DFT results

crystal & case & functional & remark & ε(+5/+4) − E$_{VBM}$, a-InGaZnO$_4$ [eV] \\
\hline
N replacing O near the interface of an amorphous SiO$_2$ layer on amorphous InGaZnO$_4$ & 6.5 Å from interface 1 in a-InGaZnO$_4$, coordinated by 1 Ga, 1 In and 1 Zn & HISS & one site in one model; includes a wider rearrangement of the stack; a lower state of another sort isn't counted; not converged with the cell's size; an unsure charge correction; the same calculation in HSE06 missed its lab check & 1.77 \\